When Li2YScSe4 (P2/m) is calculated with r2SCAN shifted to the HSE06 gap, the n_∞ is 2.54, the electronic contribution to the dielectric constant is 6.43, the index of refraction n for 589 nm light is 2.75, the long-wavelength Δn is 0.136, the optical birefringence at 589 nm is 0.209 and the lowest photon energy with direct absorption coefficient α_dir ≥ 1 μm⁻¹ is 3.08 eV.